Simulation summary

monoclinic hafnium oxide, As_Hf, overall spin moment 1 μB when the defect charge is 0, 0 μB when it is -1
functional: r²SCAN + one-dimensional multiphonon theory with HSE06 coupling
remark: one charge is never the lowest (negative U); the host also self-traps holes; from an extrapolated curve; other routes probably dominate; near or past the s-wave limit, so it only shows fast capture; such values missed their lab check badly, and real capture can be far faster
direct multiphonon hole capture cross-section at 300 K, charge state -1: 3.6e-14 cm²